At the GGA-PBEsol level, a (10-10)-oriented slab of MoPd5 (~8 Å thick ({11-20} of the parent hexagonal lattice)) shows a work function of 4.88 eV.
At the GGA-PBEsol level, Fr2Sb3 [Fmmm, No. 69] (remark: doubtful: the gap is so narrow that the bands may be inverted) shows an electron effective mass of 0.48 electron masses.